Simulation summary

romarchite (tin(II) oxide) was studied in r²SCAN+D3(BJ), where its density of states within about 0.4 eV of the Fermi level equals 0.039 states/eV per atom. Within r²SCAN+SOC, Y2Zn4GaAl3 (P-4m2) is found to have a density of states within about 0.4 eV of the Fermi level of 0.226 states/eV per atom. A neutral vanadium-site vacancy (site 2 of 2) in V2WTa2C5 (R3m) (simulation box of 40 atoms) was studied in PBEsol (remark: doubtful: the cells may differ in a second way, such as a distortion that only some of them made, so their differences needn't come from the stated change), where its density of states within about 0.4 eV of the Fermi level equals 0.397 states/eV per atom. Within r2SCAN, Hf substituting for Nb (site 3 of 6) in Nb2AsP (Cm) (16.7% Hf) is found to have a density of states within about 0.4 eV of the Fermi level of 0.461 states/eV per atom. Within r²SCAN+rVV10, a palladium-for-copper substitution (site 1 of 4) in NiCu4Al2 (R3m) (x_Pd = 6.25%) is found to have a density of states within about 0.4 eV of the Fermi level of 0.405 states/eV per atom. Within PBEsol, Hf8TeSeS2 (Imm2) is found to have a density of states within about 0.4 eV of the Fermi level of 0.443 states/eV per atom and an energy of mixing from Hf4SeS and Hf4TeS in the P-6m2 structure of 13.16 meV/atom. Within HISS, neutral antisite silicon on the germanium sublattice (site 1 of 4) in GeSiC (P1) (simulation box of 48 atoms) is found to have a density of states within about 0.4 eV of the Fermi level of 0.088 states/eV per atom. Within r²SCAN+SOC, a hafnium-for-lanthanum substitution (site 1 of 2) in La6PtSe5 (C2/m) (1 out of 18) is found to have a density of states within about 0.4 eV of the Fermi level of 0.570 states/eV per atom. Within PBEsol, a vanadium-for-titanium substitution (site 2 of 3) in Ti4Mo3Al9 (P4/mmm) (1 out of 8) is found to have a density of states within about 0.4 eV of the Fermi level of 0.641 states/eV per atom. A gold-for-zinc substitution (next to 6 Cu, 2 Pd and 4 Zn) in PdCu5Zn6 (C2/m) (1 out of 18) was studied in PBEsol, where its density of states within about 0.4 eV of the Fermi level equals 0.278 states/eV per atom. Within HSE06, La2Pt3Zn2 (P21/m) is found to have a density of states within about 0.4 eV of the Fermi level of 0.428 states/eV per atom. Sc2LiGa2 (P4/mbm) was studied in HSE12s, where its density of states within about 0.4 eV of the Fermi level equals 0.580 states/eV per atom. Co2WGe2 (Fmmm) was studied in WC, where its density of states within about 0.4 eV of the Fermi level equals 0.894 states/eV per atom. Within r2SCAN, Pd8AuSn2 (Immm) is found to have a density of states within about 0.4 eV of the Fermi level of 0.399 states/eV per atom. A neutral In-on-Y antisite (next to 2 In, 3 Te and 10 Y) in Y10In3Te3 (P-62m) (32-atom cell) was studied in PBEsol, where its density of states within about 0.4 eV of the Fermi level equals 0.765 states/eV per atom. MgCuHfO4 (Imma) was studied in r2SCAN, where its density of states within about 0.4 eV of the Fermi level equals 0.125 states/eV per atom, its spin polarisation near the Fermi level equals -92.11 % and its largest spin moment on one atom equals 0.705 μB. A tin-for-aluminum substitution (site 1 of 2) in Al4Hf2ZrC6 (R-3m) (1 out of 16) was studied in r²SCAN+SOC, where its density of states within about 0.4 eV of the Fermi level equals 0.112 states/eV per atom. Within LDA, a copper-for-cobalt substitution (site 2 of 2) in Fe3Co4 (R-3m) (1 out of 16) is found to have a density of states within about 0.4 eV of the Fermi level of 1.078 states/eV per atom, a spin polarisation near the Fermi level of -62.62 %, a net spin moment of the cell of 56.5 μB and a largest spin moment on one atom of 2.608 μB. Within rMS-RPBEl, Ti3Ir2NiInAl2 (Amm2) is found to have a density of states within about 0.4 eV of the Fermi level of 0.389 states/eV per atom. Within r²SCAN+rVV10, MnAl (Pm-3m) is found to have a density of states within about 0.4 eV of the Fermi level of 0.512 states/eV per atom, a spin polarisation near the Fermi level of -37.62 % and a largest spin moment on one atom of 3.349 μB. As measured, MnAl (τ, P4/mmm) has an ordered moment of 1.94 μB (for Mn). An arsenic-for-germanium substitution (site 2 of 2) in Si2CGe (Cmm2) (x_As = 25%) was studied in SCAN, where its density of states within about 0.4 eV of the Fermi level equals 0.129 states/eV per atom. A tungsten-for-hafnium substitution (site 1 of 2) in CaHf4S8 (R-3m) (1 out of 8) was studied in OFR2, where its density of states within about 0.4 eV of the Fermi level equals 0.310 states/eV per atom. Within r²SCAN+SOC, Hf2Cu2GeSiSb2 (P-4m2) is found to have a density of states within about 0.4 eV of the Fermi level of 0.217 states/eV per atom. Within HISS, a silver-for-zinc substitution in CaCu2Zn2 (I4/mmm) (1 out of 10) is found to have a density of states within about 0.4 eV of the Fermi level of 0.348 states/eV per atom.